Calculated properties

C9H11Cd2NO13(001) surface (space group P-1), terminated by half a plane of H over H2O | r2SCAN+rVV10 | shift of the outer H atoms toward the vacuum, relative to the slab midplane: 0.18 Å
Ba3SnP3 (space group P2_1/c), S_P, Wyckoff 4e, fractional coordinates (0.26, 0.7, 0.87), defect formation energy minimized over allowed chemical potentials | r2SCAN+rVV10 with HSE06 band edges | formation energy with the Fermi level at midgap: 1.11 eV
rock-salt CaO (space group Fm-3m), (100) surface, ending in CaO over CaO, from the bulk band edges | DFT-HSE06 | VBM depth below vacuum: 5.01 eV
anti-K2NiF4-type K4OBr2(101) surface, terminated by half a plane of K over Br, from the bulk band edges | DFT-HSE06 | electron affinity χ: 0.97 eV
RbBiCr4O14 (space group P21/c), interstitial H | DFT-HSE06 | (0/+1) thermodynamic transition level above the valence band edge: 1.87 eV | (0/+1) thermodynamic transition level below the conduction band edge: 1.55 eV
gallium monoarsenide (GaAs), vacancy-assisted diffusion of substitutional Sn on Ga sites, doubly negative | RPA+ on r2SCAN's orbitals (remark: this method missed its lab check) | 3D migration barrier: 2.15 eV
YCoSi2 (space group Cmcm), (001) surface, ending in YCoSi2 over YCoSi2 | DFT-r2SCAN | shift of the outer Y atoms toward the vacuum, relative to the slab midplane: -0.10 Å | shift of the outer Co atoms toward the vacuum, relative to the slab midplane: 0.04 Å | shift of the outer Si atoms toward the vacuum, relative to the slab midplane: 0.00 Å
CsAgCl2 (space group Cmcm), v_Cs | r2SCAN+rVV10 with HSE06 band edges (remark: further charges may be stable) | number of unpaired spins in charge state 0: 1 | number of unpaired spins in charge state -1: 0.00
Sr3W2O9 (space group C2/c), Nb_W | DD-RSH-CAM (remark: further charges may be stable) | (+1/+2) thermodynamic transition level above the valence band edge: 1.40 eV | (+1/+2) thermodynamic transition level below the conduction band edge: 4.05 eV | (−1/+1) thermodynamic transition level above the valence band edge: 1.83 eV | (−1/+1) thermodynamic transition level below the conduction band edge: 3.63 eV
Nb0.25Mn0.75Rh (space group Pm-3m), chemically disordered alloy | DFT-r2SCAN | mean abs. μ_spin in Mn spheres: 4.02 μB | mean abs. μ_spin in Rh spheres: 0.13 μB
La2Pd4GaSi3(100) surface (space group P-4m2), terminated by LaPd2Si2 over LaPd2GaSi | DFT-r2SCAN | E_vac − EF: 3.92 eV
Ba2Ag2NiO2Se2 (space group I4/mmm) | DFT-r2SCAN | shortest Ni–O bond length: 2.11 Å | shortest Ba–O bond length: 2.72 Å | shortest Ag–Se bond length: 2.76 Å
L10 iron platinum, barium dissolved at low concentration | DFT-r2SCAN (remark: it replaces Fe) | solution energy E_sol at solute saturation: 5.01 eV | misfit volume ΔV: 21.6 Å³ per solute atom
CaB4S7 (space group Pmn21), S vacancy, site 4b at 0.12 0.33 0.47 | r2SCAN with HSE06 band edges (remark: further charges may be stable) | number of unpaired spins in charge state +2: 0.00 | number of unpaired spins in charge state 0: 0.00 | number of unpaired spins in charge state -1: 1 | number of unpaired spins in charge state -2: 0.00
Ti3Ni4Sb4(101) surface (space group I-42m), terminated by Ni over TiSb and Ni, from the bulk band edges | DFT-HSE06 | electron affinity χ: 3.82 eV
BeCdSn2As4 (space group I-4) | r2SCAN+rVV10 with HSE06 band edges | p-type pinning level above the valence band edge: -0.08 eV | n-type doping limit (E_CBM − EF): -0.16 eV